First-principles data

| Crystal | Space group | Case | Theory | Remark | Surface energy per unit area [J/m^2] |
|---|---|---|---|---|---|
| Ni4Sn3Si | P21/m | (101) surface, no spin | r²SCAN | - | 1.16 |
| (20-1)-oriented ScIr32In15B32 surface | C2/m, no. 12 | - | r²SCAN | - | 1.79 |
| Sr3Ga4O9 | P-1 | (100) surface | r²SCAN | - | 0.73 |
| (110)-oriented ZrOsBe4 surface | F-43m, no. 216 | - | r²SCAN | - | 2.72 |
| Tl2BiSbTe4 | P2/m | (111) surface | r²SCAN+rVV10 | - | 0.31 |
| (10-1)-oriented Ba24FeSn7O40 surface | C2, no. 5 | - | r²SCAN | - | 0.76 |
| (211)-oriented Be8HgCd7Si16As32 surface | I-4, no. 82 | - | r²SCAN | - | 0.76 |
| (10-14)-oriented BaPb(BO3)2 surface | R-3, no. 148 | - | r²SCAN | - | 0.60 |
| (10-14)-oriented ilmenite-type zinc metatitanate surface | R-3, no. 148 | - | r²SCAN+U | - | 0.92 |
| MgSb2O6 | P42/mnm | (110) surface | r²SCAN | - | 1.40 |
| (210)-oriented Ti2Ga2Al surface | P4/m, no. 83 | - | r²SCAN | - | 1.71 |
| YScAl | P63/mmc | (11-23) surface | r²SCAN | - | 1.27 |
| (310)-oriented A15 triniobium aluminide surface | - | - | r²SCAN+rVV10 | - | 2.50 |
| (10-14)-oriented Sc4HfN4 surface | R-3m, no. 166 | - | LDA | - | 2.08 |
| (010)-oriented Cs3AuSi4 surface | Pmmn, no. 59 | - | r²SCAN | - | 0.21 |
| (100)-oriented V2Te2O9 surface | Fdd2, no. 43 | - | r²SCAN+rVV10 | perhaps lowered by a distortion | 0.66 |
| (011)-oriented Ga3Mo(NO2)4(NO3)16 surface | P1, no. 1 | - | r²SCAN+rVV10 | - | 0.17 |
| (11-21)-oriented Zr2Fe3Ge surface | P6_3/mmc, no. 194 | - | r²SCAN | - | 2.24 |
| (0001)-oriented Mn5Co6Ge surface | P-3m1, no. 164 | - | r²SCAN | - | 2.22 |
| Ba4BiS2 | Cmcm | (001) surface | LDA | - | 0.55 |
| Cu8Mg4Ge4PTe15 | Cm | (30-1) surface | r²SCAN | - | 0.42 |
| (110)-oriented CaReN3 surface | C2/c, no. 15 | - | r²SCAN | - | 0.68 |
| (001)-oriented HfGe surface | Pnma, no. 62 | - | PBEsol | - | 1.52 |
| (100)-oriented MnNi2 surface | I4_1/amd, no. 141 | - | r²SCAN | - | 2.28 |
| (100)-oriented Nb7Al9 surface | P4/mmm, no. 123 | - | r²SCAN | - | 1.97 |
| (013)-oriented La2NiSn4 surface | Amm2, no. 38 | without spin polarization | r²SCAN | - | 0.89 |
| (111)-oriented SrCu2Sb2 surface | P4/nmm, no. 129 | - | r²SCAN+rVV10 | - | 0.78 |
| (310)-oriented ZrSnO3 surface | I4/m, no. 87 | - | r²SCAN | perhaps lowered by a distortion | 0.26 |
| (101)-oriented Tb2Ir2Ge surface | C2/c, no. 15 | - | r²SCAN | - | 1.33 |
| (012)-oriented BaLaZnTe3 surface | Pnma, no. 62 | - | r²SCAN+rVV10 | perhaps lowered by a distortion | 0.51 |
| (101)-oriented Hf2In surface | I4/mcm, no. 140 | - | r²SCAN | - | 1.54 |
| (11-28)-oriented Ru2B3 surface | P6_3/mmc, no. 194 | - | r²SCAN | - | 3.06 |